According to transition-state theory on HSE06-D3(BJ)//r²SCAN+rVV10, the reaction [C6H5N]H* + MoO2Cl2 → [C6H5N]MoOCl2(OH)* at a full inhibitor layer of aniline (bound by aniline + OH* → C6H6N* + H2O; 3.9 per nm²) on a-Ta<sub>2</sub>O<sub>5</sub> slab with 4.7 surface OH per nm² (cell footprint 1.27 nm², gas pressure set to 10 Pa) (remark: not checked against measurements; one patch of a glass that a learned potential made; the product can fall back, so it assumes a further step that takes 1 s; the slab has a lower form; with estimated vibrations) has a log10 of the net rate per site in s⁻¹ at 250 °C, for this reaction in the absence of competing ones of -18.6, a log10 of the net rate per site in s⁻¹ at 400 °C, for this reaction in the absence of competing ones of -17.8 and a log10 of the net rate per site in s⁻¹ at 550 °C, for this reaction in the absence of competing ones of -17.3.

According to PBE0-D3(BJ)//ωB97X-D3(BJ), the gas-phase ion-pair formation e⁻ + SiF4(py) → SiF3(py)⁺ + F⁻ + e⁻ (py: pyridine) (remark: not checked against measurements) has a thermodynamic threshold energy at 0 K of 8.09 eV.

At the r²SCAN ΔSCF on r²SCAN+rVV10 geometries level, an N atom (bonded to 2 H and N, and to Al of the surface) of intact adsorbed N2H4 on amorphous Al<sub>2</sub>O<sub>3</sub> surface with OH at an areal density of 7.2 nm⁻² (surface concentration Γ = 0.90 nm⁻²) (remark: one small patch, and a learned potential made the glass; the surface is metastable, as it has a lower form) shows a N 1s BE (vs. E<sub>vac</sub> of the adsorbate-free surface, one-point calibration to experiment) of 407.07 eV.

According to r²SCAN ΔSCF on r²SCAN+rVV10 geometries, a C atom (in C5H9O2; bonded to 3 H and C; one of 2 alike) of reacted acetylacetone (enol) (turned into C5H9O2 (with H from the slab, on Si)) on H/Si(111) (1 ML, one H on each top Si) (surface concentration Γ = 0.87 nm⁻²) (remark: other products may be lower) has a C 1s BE (vs. E<sub>vac</sub> of the adsorbate-free surface, one-point calibration to experiment) of 289.37 eV.

According to HSE06 (relaxed in HSE06), a single F-for-O substitution in an amorphous InGaZnO<sub>4</sub> model obtained by cooling at 3 K ps⁻¹ (at an O site with original Ga–O bond lengths of 1.89, 1.89 and 1.92 Å) (remark: a learned potential made the glass; not checked against measurements; one site in one model; includes a lasting rearrangement of the glass) has an incorporation energy of ½F<sub>2</sub> into the O vacancy (initial charge 0, final charge +1, Fermi energy at the CBM, negative if exothermic) of -4.64 eV and an incorporation energy of ½F<sub>2</sub> into the O vacancy (initial charge +2, final charge +1, Fermi energy at the CBM, negative if exothermic) of -3.15 eV.

According to DFT (r2SCAN), wurtzite GaN alloyed with Lu at 25% of the cation sites (fully relaxed, single Ga<sub>36</sub>Lu<sub>12</sub>N<sub>48</sub> SQS) (remark: not checked against measurements) has a longitudinal bulk acoustic wave velocity along the c axis, open circuit of 6.17 km s⁻¹.

At the optB88-vdW//rev-vdW-DF2 level, CH<sub>3</sub>C(CH<sub>3</sub>)OH* dissociation to CH<sub>3</sub>C(CH<sub>2</sub>)OH* + H* at the (111) surface of copper (remark: not checked against measurements) shows an energy change of the surface reaction, each species adsorbed on its own of -0.19 eV.

According to r²SCAN+rVV10, a surface O atom (bonded to H and Zn, and to W of the adsorbate; 0.8 Å above the adsorbate-free surface's top heavy atom) beside the adsorbed product of the step O-H* + WF6 → O-WF5* + HF on hydroxylated wurtzite ZnO(0001), with 5.6 bridging OH per nm² (coverage 0.92 per nm²) (remark: the slab has an unscreened polarization field; the product may have lower forms) has a d_O-H of 0.96 angstrom, a d_O-Zn of 1.96 angstrom and an O–W bond length to the adsorbate of 2.12 angstrom.

According to ωB97M-V/SMD//B3LYP-D4, the first transition state in the aqueous oxidation of the Si-Si bond of Si(SiH3)F2-SiH3 (a cluster model of silicon) by H2SO5 (3 further explicit waters, etchant at 1 mol/L, its parts already together, multistep oxidation; at this point: Si-O forms and H transfer) has a Si-Si Wiberg bond order (bond to the leaving group) of 0.91, a central Si atomic charge (IAO) of 1.15 e, a partial charge on the leaving silicon from intrinsic atomic orbital analysis of 0.32 e and a Wiberg index of the developing Si···O bond of 0.35.

At the r²SCAN+rVV10 level, the etch step (*Ge)(*GeH)2GeH + HF(g) + H2O(g) → (*Ge)(*GeH)GeHF + *GeH2 + H2O(g) (HF breaking the Ge-Ge chain bond, with H2O as the proton's relay) on hydrogen-terminated germanium (110) with one Ge-H bond per top-layer atom (in-plane cell area of 1.36 nm²) shows a Ge-F distance at the transition state (a bond that the reaction forms) of 1.91 Å, a O-H distance at the transition state (a bond that the reaction forms) of 1.07 Å, a Ge-H distance at the transition state (a bond that the reaction forms) of 2.05 Å, a scissile F–H bond length in the transition structure of 1.34 angstrom, a scissile O–H bond length in the transition structure of 1.07 angstrom and a TS bond distance of the Ge–Ge bond cleaved in the reaction of 3.26 angstrom.

According to DFT (r2SCAN), a freestanding [110]-oriented nanowire, 0.47 nm in diameter, of NiSi<sub>2</sub> (nickel disilicide) [Fm-3m, cubic] (5 atoms/cell, cell formula Ni<sub>2</sub>Si<sub>3</sub>, 300 K, I ∥ wire axis) (remark: not checked against measurements; magnetic here, unlike the bulk, perhaps spuriously; its moments gain little, and may vanish with more k-points) has a Sharvin conductance of 2.49 G₀, a ballistic conductance normalised to cross-sectional area of 1.13 ×10¹⁵ S/m², a Sharvin conductance per unit area relative to the bulk value of 2.05, a conductivity normalised by its bulk value at the same constant τ of 1.79 and a majority-spin fraction of the ballistic conductance of 21 %.

At the CCSD(T)//ωB97X-D3(BJ) level, the gas-phase dissociation PtCl(CO) → Pt(CO) + Cl (remark: not checked against measurements) shows a bond cleavage energy at 0 K of 2.97 eV.

According to HISS, interstitial H atom in the vicinity of the a-Al<sub>2</sub>O<sub>3</sub>/a-In<sub>3</sub>GaZn<sub>2</sub>O<sub>8</sub> interface (z = 2.3 Å into a-Al<sub>2</sub>O<sub>3</sub> (z = 0 at interface 1), nearest bonded atoms 1 O at q = +1, 1 Ga and 1 In at q = -1) (remark: one site in one model; one charge is only metastable; its depth differs with its charge; the same calculation in HSE06 missed its lab check) has an ε(+1/-1) − E<sub>VBM</sub>, a-In<sub>3</sub>GaZn<sub>2</sub>O<sub>8</sub> of 3.84 eV.

At the ωB97M-V//r²SCAN+rVV10 level, the etch step (*O)2Si(OH)2 + HCl(g) → (*O)2SiCl(OH) + H2O(g) (HCl replacing OH) on amorphous SiO<sub>2</sub> surface bearing 4.1 OH per square nanometre (site with one Si atom initially bonded to four O atoms (1.60, 1.63, 1.64, 1.64 Å), 1.45 nm² surface cell) (remark: not checked against measurements; one patch of a glass that a learned potential made; one site of one small amorphous model; the surface is metastable, as it has a lower form) shows a ΔE<sub>ads</sub> before reaction (negative if bound) of -0.29 eV, a ΔE (separated reactants → separated products) of 0.29 eV, an energy of the adsorbed products relative to the separated reactants, before desorption of 0.17 eV and a desorption energy (E<sub>des</sub>) of the gas-phase product of 0.12 eV.

According to r²SCAN-D4//ωB97X-D3(BJ), gaseous AcOnBu (name: butyl acetate) (remark: this method's mean absolute error is over its lab check's limit) has a vertical ionization energy of 9.70 eV.

According to r²SCAN-D4//ωB97X-D3(BJ), the product adduct of the vapor-phase abstraction step NbCl<sub>5</sub> + SiH<sub>3</sub> → NbCl<sub>4</sub> + SiH<sub>3</sub>Cl (S = 1/2) (remark: not checked against measurements) has an enthalpy minus the summed enthalpies of the isolated reactants, all at 298 K of -151.1 kJ mol⁻¹.